Calculated properties

compound & space group & method & V/N [A^3/atom] \\
\hline
TiGa$_{2}$Al & I4/mmm & TM & 15 \\